Computed values

the Al8Cu4Nd (100) surface in I4/mmm (a half layer of Al termination above Al and 4 Cu and, on the other side, a half layer of Al termination above NdAl4) was studied in DFT-r2SCAN, where its averaged surface energy E_surf equals 1.18 J m-2 and its mean tensile surface stress averaged over in-plane directions equals 2.2 N/m.